Simulation summary

- Al4 Ga1 Ir5 (space group P4/mmm, tetragonal), +4.5% [110]/[001] shear strain: DFT-r2SCAN mean distance to the nearest neighbour 2.542 Å, shortest distance from Ir to its first shell of neighbours 2.536 Å, longest distance from Ir to its first shell of neighbours 2.691 Å
- Ag3 Au1 Ca1 (space group I4mm, tetragonal): MACE-MPA-0 (machine-learned potential) bulk modulus 57 GPa